DFT results

crystal	system	functional	remark	interatomic distance from Be averaged over its first nearest neighbors (1NN) [Å]	Be off-centering distance [Å]	mean nearest-neighbour distance at the substitution site in the pristine host [Å]
Be-substituted SiGe (F-43m, 3.12% Be occupancy on the Ge site, 7.3×10²⁰ cm⁻³)	ordered alloy host, periodically repeated neutral impurities of -43m point symmetry, r2SCAN lattice of the dopant-free host	r2SCAN	not checked against measurements	2.229	0.00	2.402